Simulation summary

hexagonal Ir3LaB2 in P6/mmm, cell and coordinates from the r²SCAN meta-GGA by r²SCAN + SOC -> a-axis ρ₀λ figure of merit in the constant-mean-free-path approximation 25.8 ×10⁻¹⁶ Ω m², ρλ along the c axis at constant λ 11.4 ×10⁻¹⁶ Ω m², ρλ (constant λ, from direction-averaged σ) 18.2 ×10⁻¹⁶ Ω m²
carbon-doped oxide (SiCOH) with two CH3 for every three Si (amorphous Si27C18O45H54 model), reaction Si-CH3 + H2S → Si-SH + CH4 of one molecule with one Si-CH3 bond, after reaction at one Si–C bond (1.84 Å) chosen for its low-lying transition state, where the attacked Si had 3 O and 1 C neighbors and the leaving C had 3 H and 1 Si, at 109°, 112° and 112° to the bond by r²SCAN+rVV10 (remark: the glass is a bond-switching model) -> Bader charge on the attacked Si atom 3.14 e, AIM charge on the sulfur atom from the reactant molecule -0.67 e
amorphous Si3N4 with 4.3 NH2 and 4.3 NH per nm², carrying the product of N-H* + Ru(EtCp)(dmpd) → N-Ru(EtCp)* + Hdmpd, reaction Ru(EtCp)* + H2 → RuH(EtCp)* + H* (with that H on an atom that held the fragment), 1.16 nm² of surface per supercell by optB88-vdW//r²SCAN+rVV10 (remark: not checked against measurements; a higher saddle may lie on the way; an unconfirmed saddle; includes a rearrangement of the surface; its edge-sharing tetrahedra may be unusually reactive; one patch of a glass that a learned potential made; the precursor's own reaction is doubtful; the reference surface relaxed to a lower form; the slab has a lower form) -> ΔE‡ (from the adsorbed state) 1.01 eV
Al substituting for Si at the Σ5 (310)[001] symmetric tilt grain boundary in fluorite CoSi2, 1.12 solute atoms/nm² by r²SCAN + Landauer transport (remark: this method missed its lab check on pure metals' clean boundaries; a lower structure may exist; may not be converged) -> segregation-induced change in GB specific resistance 0 fΩ m², resistance-area product 2.35 fΩ m², ⟨R⟩, average electron reflection probability 65.1 %, ballistic Landauer conductance per unit area 0.2774 ×10¹⁵ S/m²
XeF2 adsorbed on hydroxylated α-Al2O3(0001), with 15.3 bridging OH per nm², coverage 0.73 per nm², intact by r²SCAN+rVV10 -> minimum H-bond length, surface O-H···F (H···acceptor distance) 1.97 Å, largest Xe-F bond length change upon adsorption 0.050 Å
Br⁻ formation from gas-phase SiHBrI2⁻ by neutral loss of SiHI2 by ωB97M-V//ωB97X-D3(BJ) (remark: not checked against measurements) -> dissociation energy at 0 K 1.86 eV
a 4-atom Mo cluster on α-cristobalite SiO2(101) with 2.4 OSiMe3 and 2.4 OH per nm², lowest form found, unreacted with the surface by HSE06+D3(BJ)//r²SCAN+rVV10 (remark: the same calculation in r2SCAN+rVV10 missed its lab check; an atom lies within the surface; may include a change of the surface itself; rests on an intact structure that is metastable against reacting with the surface) -> island binding energy per atom with respect to well-separated adatoms (> 0 if bound) 1.67 eV
fragmentation of gaseous ReO2Cl⁺ to ReOCl⁺ and a neutral O atom by ωB97M-V//ωB97X-D3(BJ) (remark: not checked against measurements) -> dissociation energy at 0 K 5.76 eV